Computed values

Cs2CdPbF6 (Fm-3m), 1 + 1 superlattice by LDA => E_f -2.6 eV atom⁻¹
ZrTi2PdSi4 (Pm) by LDA (remark: doubtful: it includes the strain energy of another functional's geometry) => E_f -0.7 eV atom⁻¹
LaScTa2O8 (Cm) by r²SCAN+D3(BJ)-ATM (remark: doubtful: it includes the strain energy of another functional's geometry) => E_f -3.4 eV atom⁻¹
MnP-type PdSi (Pnma) by PBE => E_f -0.5 eV atom⁻¹ [lab value: formation enthalpy -57.7 kJ/mol (298 K)]
Ag₂InGaSe₄ (silver indium gallium selenide) (#82), 3/3 superlattice by r²SCAN => E_f -0.5 eV atom⁻¹
HfZrS₂Te₂ (#6) by PBEsol (remark: doubtful: it includes the strain energy of another functional's geometry) => E_f -1.2 eV atom⁻¹
EuIn₂SiGe (#99), 1/1 superlattice by PET-OMat-S (machine-learned potential) => E_f -0.1 eV atom⁻¹
CoPtGeSi (#99) by optB88-vdW (remark: doubtful: it includes the strain energy of another functional's geometry) => E_f -0.2 eV atom⁻¹
hexagonal delafossite CuScO₂ by PBEsol => E_f -2.4 eV atom⁻¹
ordered CdSe₀.₅Te₀.₅ (#156) by MS2 => E_f -0.5 eV atom⁻¹
Ta2Nb2C2TeS (Pmn21), 2 + 2 superlattice by PBEsol (remark: doubtful: it includes the strain energy of another functional's geometry) => E_f -0.3 eV atom⁻¹
SnPbSSe (#156), 2/2 superlattice by PET-MAD-S 1.6 (machine-learned potential) => E_f -0.5 eV atom⁻¹
Sn₄S₄Se₃Te (#156) by PBE+D3(BJ) => E_f -0.4 eV atom⁻¹
Li₂NbBiO₆ (lithium niobium bismuth oxide) (#155), 2/2 superlattice by PW91 (remark: doubtful: it includes the strain energy of another functional's geometry) => E_f -1.9 eV atom⁻¹
HfTiN2 (P-6m2) by LDA => E_f -2.1 eV atom⁻¹
AlInB₂N₄ (#156), 1/1 superlattice by RPBE => E_f -0.2 eV atom⁻¹